r2SCAN ΔSCF predicts that Auᵢ in m-HfO₂ (charge +1, atom: Hf with 7 O at 2.06 to 2.25 Å and 1 Au at 2.65 Å, 2.7 Å from the defect) (remark: such values missed their lab check, which had only other elements; the frozen core may make Hf's shifts 10 to 20% too large) has an EB(Hf 4f) − EB(Hf 4f, perfect crystal) of 0.27 eV, an initial-state contribution to the Hf 4f core-level shift relative to the perfect crystal of 0.40 eV and a final-state contribution to the Hf 4f core-level shift relative to the perfect crystal of -0.13 eV.
PBEsol ΔSCF on HSE06 geometries gives a Hf atom (bonded to 6 O at 2.04 to 2.29 Å; 2.2 Å from the defect's centre; 1.4 Å into the monoclinic HfO2 from the interface) at an O vacancy (charge +1; spin moment 1 μB; 1.5 Å into the monoclinic HfO2 from the interface) in a stack of m-HfO₂(001) on a-SiO₂ (remark: atoms' shifts narrowly missed their lab check; one small model of the interface; the mean of any spin-split line; the frozen core made Hf's shifts 21% too large in test molecules) a Hf 4f chemical shift relative to the same atom in the absence of the defect of 0.14 eV.
HSE06 ΔSCF on r2SCAN geometries gives the Mg_Hf–V_O complex in ZrHfO₄ [Pc] (polar orthorhombic phase, Hf and Zr in alternate (001) planes, charge 0, on the O site with 2 Hf at 2.04 to 2.13 Å and 1 Zr at 2.17 Å, atom: Hf with 6 O at 2.00 to 2.23 Å, 2.4 Å from the defect) (remark: such values missed their lab check, which had only other elements; the frozen core may make Hf's shifts 10 to 20% too large) an EB(Hf 4f) − EB(Hf 4f, perfect crystal) of 0.03 eV.